First-principles data

BaMg(CO3)2 [R-3] by DD-r2SCANH with spin-orbit coupling => calculated energy gap 8.55 eV
orthorhombic ordered Mg$_{0.5}$Zn$_{0.5}$O [Pna2$_1$] by r2SCAN, averaged at 300 K => mean hole effective mass m$_h$* 3.871 m_0
tetragonal NiLaPO [P4/nmm] by r²SCAN => magnetic moment per atom 0.00 Bohr magnetons per atom
BaAg2GaAs [I4mm] by GGA-PBEsol => phonon-limited electrical resistivity at room temperature in the lowest-resistivity direction 22.35 μΩ-cm, resistivity anisotropy ρ$_{max}$/ρ$_{min}$ 1.03, Ziman resistivity ρ$_e$-ph at T = 77 K 4.46 μΩ-cm, phonon-limited (1/ρ)(dρ/dT) at room temperature 0.35 % per K, Drude scattering time τ at room temperature 12.3 fs, Drude plasma frequency ω$_p$ from PBEsol 4.21 eV
rhombohedral LiGeBr$_3$ [R3c] by r2SCAN, for one domain at 0 K => abs(d$_{33}$) 24.0 pC/N
monoclinic Cr$_2$Ag$_2$O$_7$ [C2/m] by r2SCAN+rVV10 => formation energy from the elements -1.40 eV per atom; vs experimental value: Cr2Ag2O7 (P-1): formation enthalpy = -1218 kJ/mol, or -1.148 eV/atom (298 K)
orthorhombic InBr [Cmcm] by r²SCAN => electronic part of the relative permittivity at the r²SCAN level 7.22; vs experimental value: electronic permittivity = 6.5
beta-AuSe [C2/m] by r2SCAN+rVV10 => magnetic moment per atom 0.00 Bohr magnetons per atom
monoclinic BiBO$_3$ [Cc] by HSE06 => calculated energy gap 4.58 eV
tetragonal SnSrLi$_2$S$_4$ [I-42m] by HSE06 => calculated smallest valence-to-conduction band separation at the same k-point 3.66 eV; vs experimental value: band gap = 3.1 eV (tetragonal)
monoclinic LaSBr [P2$_1$/c] by HSE06 => calculated smallest valence-to-conduction band separation at the same k-point 3.75 eV
orthorhombic TaH [Cccm], element: H by PET-OMat, harmonic (on a structure that the potential relaxed and DFT didn't) => wavenumber of the lowest-lying q = 0 optical phonon computed with an ML potential (negative for an unstable mode) 108 1/cm, highest Γ-point phonon frequency without LO-TO splitting (machine-learning potential) 1437 1/cm, lowest phonon frequency at cell-doubling wavevectors from a machine-learning potential (negative if imaginary) 64 1/cm, frequency of the most unstable phonon mode with a machine-learned interatomic potential (negative, or 0 if all modes are stable) 0 1/cm, MLIP maximum phonon frequency 1473 1/cm, MLIP-predicted mean phonon wavenumber 718 1/cm